Simulation summary

PBE+D3 gives CdZnSeTe [Pmm2] (remark: doubtful: it includes the strain energy of another functional's geometry) a formation energy per atom of -0.51 eV atom⁻¹.